RbK2Tl2In2I7 in R-3m; HSE; calculated band gap: 2.98 eV
trigonal HgW2Se2S2 in No. 164; r2SCANh; calculated band gap: 1.01 eV
Na12Li3CuMg4Mo12O48 in R-3; HSE; calculated band gap: 2.69 eV
Ta19Nb4Pb2 in P4/mmm; r²SCAN; calculated band gap: 0.00 eV
Hf4Ge4H in R3m; r²SCAN; calculated band gap: 0.00 eV
NdAgTi2O6 in Pmc21; HSE (remark: 4f levels left out); calculated band gap: 3.74 eV
orthorhombic AsON in No. 24; G0W0 with spin-orbit coupling; calculated band gap: 4.56 eV
spinel MgIn2Se4; HSE; calculated band gap: 1.84 eV
tetragonal strontium calcium cadmium oxide Sr4Ca9Cd4O17 in No. 123; HSE; calculated band gap: 2.51 eV
monoclinic gold tantalum oxide AuTaO3 in No. 12; HSE; calculated band gap: 2.63 eV
orthorhombic Mg-In-Bi compound Mg3In3Bi in No. 65; r2SCAN+rVV10; calculated band gap: 0.00 eV
monoclinic titanium niobium tungsten oxide TiNb2WO10 in No. 11; HSE; calculated band gap: 3.46 eV
orthorhombic BaB4O7 in No. 31; GW (G0W0 from r2SCAN); calculated band gap: 10.13 eV
Cd2Zn2PSe2Br in P-3m1; HSE; calculated band gap: 1.34 eV
rhombohedral silver neptunium oxide AgNpO4 in No. 166; HSE; calculated band gap: 1.86 eV
tetragonal ordered CdTe0.5Se0.5 in No. 115; HSE; calculated band gap: 1.31 eV